First-principles data

HSE06 gives BaCa2Ga6O12 (space group P-6, no. 174) a net spin moment of 0.00 μB/atom.